Computed values

formula  symmetry  system  method  remark  result
a-SiC:H with 42 at.% H (modeled as Si₄₀C₄₄H₆₀)  -  one CO2 molecule, at one cell's bottleneck, centred 1.48 Å from the nearest atom of the undisturbed glass, closest contact C to H 2.00 Å  r2SCAN on r2SCAN+rVV10 geometries  not checked against measurements; the glass is a bond-switching model; for the intact gas, which may also react with the glass  permeation energy barrier ΔE_perm (top of the easiest pathway through the glass, with the free gas as zero) 1.15 eV; migration barrier from the lowest-energy site to the highest saddle point on the most favorable path through the glass 1.19 eV
Al(N(CH3)2) adsorbed on Al-terminated RuAl(100)  -  -  r2SCAN+rVV10//rev-vdW-DF2  the same calculation in rev-vdW-DF2 missed its lab check  formation energy ΔE_f with respect to solid aluminum and gaseous CH₄, NH₃ and H₂ 1.63 eV
reaction Co(tmeda)Cl2* + SiCl3* → Co(tmeda)Cl* + SiCl4* on Si-terminated CoSi2(111)  -  tmeda: tetramethylethylenediamine  RPBE//rev-vdW-DF2  this method puts whole depositions too far uphill  reaction energy E_rxn, non-interacting separate adsorbates -0.05 eV
clean Cu(111)  -  surface Cu atom (bonded to 9 Cu, and to Cl and Mo of the adsorbate; 0.1 Å above the adsorbate-free surface's top heavy atom) beside intact adsorbed MoO2Cl2, coverage 1.14 per nm²  r2SCAN on r2SCAN+rVV10 geometries  partly dissociated, with a bond stretched by over 18%; at best metastable, as a reacted form is lower  Cu Bader charge (ground state) 0.09 e; q_Bader(Cu) with the core hole (hole charge included) 0.59 e
amorphous Al₂O₃ with 7.2×10¹⁴ OH/cm²  -  reaction [C6H6N]* + WCl5 → Cl* + [C6H6N]WCl4 at a full inhibitor layer of aniline (bound by aniline + OH* → C6H6N* + H2O; 4.5 per nm²), 1.11 nm² cell  r2SCAN+rVV10  not checked against measurements; one patch of a glass that a learned potential made; the slab has a lower form; the top may be a constrained point on the way into the layer  E_TS − E(separated reactants) 1.86 eV; E_TS − E_IS, with the adsorbed state as initial state (IS) 2.31 eV
Magnéli phase Ti₇O₁₃  -  -  r2SCAN+rVV10//rev-vdW-DF2  not checked against measurements; has imaginary modes; open d shells are described poorly without a U  Δ_fH at T = 298 K, harmonic, referenced to Ti(s) + O₂(g) at p(O₂) = 1 bar -3.348 eV per atom
clean Ge(001)-(2×1)  -  reaction PH3(g) → PH2* + H* (dissociative adsorption; PH2 goes to the Si atom and H to the Ge atom) at the two atoms of one dimer (bare Ge and bare Si), 2.56 nm² cell  RPBE//r2SCAN+rVV10  not checked against measurements  adsorption energy before reaction (negative if bound) -0.60 eV; overall reaction energy, from the separated reactants to the product -1.14 eV
aqueous reaction in which the HO₂⁻ anion oxidizes the germanium–silicon bond of the SiGe model cluster GeH₂(SiH₃)-SiH₃  -  6 further explicit waters, etchant at 1 mol/L, multistep oxidation  PBE0-D3(BJ)/SMD//B3LYP-D4  this method missed its lab check; ωB97M-V's barriers for Ge and SiGe are far above those from measured etch rates  overall free-energy barrier ΔG‡ (25 °C, largest climb from the reactants or any earlier minimum) 46.1 kJ mol⁻¹; log10 of the per-bond transition state theory rate in s⁻¹ at 25 °C in 1 M etchant 4.7
bare C54-TiSi2(001)  -  surface Si atom (bonded to 2 Si and 4 Ti, and to W of the adsorbate; 0.2 Å below the adsorbate-free surface's top heavy atom; one of 2 alike) beside intact adsorbed WF6, coverage 0.64 per nm²  r2SCAN on r2SCAN+rVV10 geometries  the thin slab distorts; the surface is metastable, as it has a lower form; at best metastable, as a reacted form is lower  Si Bader charge (ground state) -0.40 e; q_Bader(Si) with the core hole (hole charge included) -1.06 e
the reaction CH2CCHC* → CH2C* + CHC* on Ir(111)  -  -  harmonic transition-state theory on rev-vdW-DF2  this method missed its lab check on barriers  log₁₀ of the forward rate constant k_f (s⁻¹) at 200 °C -1.1; log₁₀ of the forward rate constant k_f (s⁻¹) at 300 °C 1.6; log₁₀ of the forward rate constant k_f (s⁻¹) at 400 °C 3.4; log10 of the reverse rate constant in s⁻¹ at 300 °C, per site at unit coverages 2.9
m-HfO₂  -  F–C complex (FO–CO), charge 0, spin 1/2, on the O site with 4 Hf at a mean 2.20 Å and the O site with 3 Hf at a mean 2.08 Å, about C1 symmetry, nucleus: Hf with 5 O at 2.07 to 2.17 Å, 1 F at 2.21 Å and 1 C at 2.23 Å, 2.23 Å from the atom with the most spin  HSE06 hybrid DFT  this charge is never the stable one  net spin within the atom's Voronoi cell 0.066 electrons; PAW-sphere s spin population of the atom 0.003 electrons; net p-electron spin within the atom's projector augmented-wave sphere 0.007 electrons; d-projected spin magnetization within the atom's PAW sphere 0.056 electrons
wurtzite ZnO  P6₃mc, #186  Li in an interstitial position (Liᵢ), with the pure elements as reservoirs  r2SCAN with HSE06 band edges  a lower state may be missing; not checked against measurements  defect formation energy with E_F halfway between the VBM and CBM -1.68 eV; most stable charge state with the Fermi level at midgap 1 e